{"formula": "TiTaCSi", "sg": "R3m, #160", "xc": "LDA", "remark": "doubtful: it includes the strain energy of another functional's geometry", "E_f [eV per atom]": -0.63}
{"formula": "hexagonal HgO", "case": "-1.5% biaxial strain in the (0001) plane", "xc": "MACE-MPA-0+D3(BJ) (machine-learned potential)", "remark": "without LO-TO splitting", "top zone-centre optical mode [1/cm]": 551}
{"formula": "In2NP", "sg": "P3m1, #156", "case": "+0.8% uniaxial strain along [1-100]", "xc": "PBEsol", "mean atomic volume [Å³ per atom]": 20.2}
{"formula": "SrPbTiSnO6", "sg": "P4_2/mmc, #131", "xc": "LDA", "remark": "doubtful: it includes the strain energy of another functional's geometry", "energy difference ΔE with respect to the F-43m ordered configuration [meV/atom]": 7.452}